{"formula": "cubic InP", "sg": "F-43m", "case": "P-on-In antisite adjacent to a P-on-In antisite, charge 0, C1 symmetry, local vibrational mode: the 2nd highest of 15 found about its light atoms", "xc": "r²SCAN", "remark": "further local modes may be missing", "share of the mode's kinetic energy (on the defect's P with the shorter distance to its nearest P)": 0.43, "share of the mode's kinetic energy (on a P 2.19 Å from the defect's P)": 0.32, "share of the mode's kinetic energy (on a P 2.22 Å from the defect's P)": 0.15, "share of the mode's kinetic energy (on a P 2.29 Å from the defect's P)": 0.06, "angle of the motion from a ⟨111⟩ direction (for the defect's P with the shorter distance to its nearest P) [degrees]": 9}
{"formula": "alpha-GaN", "case": "Ga-site Li adjacent to Ga-site Sn, charge -1, Cs symmetry, local vibrational mode: the 7th highest of 9, in a phonon gap", "xc": "r²SCAN", "share of the mode's kinetic energy (on the defect's Li)": 0.31, "share of the mode's kinetic energy (on an N 2.04 Å from the defect's Li)": 0.15, "share of the mode's kinetic energy (on an N 2.00 Å from the defect's Li, the higher in share of 2 such)": 0.11, "share of the mode's kinetic energy (on an N 2.00 Å from the defect's Li, the lower in share of 2 such)": 0.09, "share of the mode's kinetic energy (on an N 2.03 Å from the defect's Li)": 0.03, "angle of the motion from the c axis (for the defect's Li) [degrees]": 69}
{"formula": "cubic Y2O3", "sg": "Ia-3", "case": "Y-site Al adjacent to Y-site Ge, charge +1, C1 symmetry, local vibrational mode: the only one found about its light atoms, mostly of atoms other than the defect's Al", "xc": "r²SCAN", "remark": "may lie within the host's longitudinal optical band", "share of the mode's kinetic energy (on an O 1.84 Å from the defect's Al)": 0.22, "share of the mode's kinetic energy (on a nearby O, the higher in share of 2 such)": 0.18, "share of the mode's kinetic energy (on an O 1.87 Å from the defect's Al)": 0.18, "share of the mode's kinetic energy (on a nearby O, the lower in share of 2 such)": 0.05, "share of the mode's kinetic energy (on an O 2.05 Å from the defect's Al)": 0.04, "share of the mode's kinetic energy (on a nearby Ge)": 0.04}
{"formula": "alpha-quartz GeO2", "sg": "P3121", "case": "Hf on Ge's site next to Si on Ge's site, charge 0, C1 symmetry, local vibrational mode: the 7th highest of 9, in a phonon gap", "xc": "r²SCAN", "share of the mode's kinetic energy (on an O 1.62 Å from the defect's Si)": 0.21, "share of the mode's kinetic energy (on an O 1.61 Å from the defect's Si)": 0.18, "share of the mode's kinetic energy (on the defect's Si)": 0.18, "share of the mode's kinetic energy (on an O 1.63 Å from the defect's Si)": 0.13, "share of the mode's kinetic energy (on an O 1.64 Å from the defect's Si)": 0.12, "share of the mode's kinetic energy (on a nearby Ge, the higher in share of 2 such)": 0.03}
{"formula": "3C-SiC", "sg": "F-43m", "case": "H interstitial adjacent to the H interstitial, 3C polytype, charge 0, Cs symmetry, local vibrational mode: the 2nd highest of 5, mainly a stretch of Si-H", "xc": "r²SCAN", "share of the mode's kinetic energy (on the defect's H nearest to Si)": 0.97, "share of the mode's kinetic energy (on a Si 1.47 Å from the defect's H)": 0.02, "angle of the motion from a ⟨111⟩ direction (for the defect's H nearest to Si) [degrees]": 0}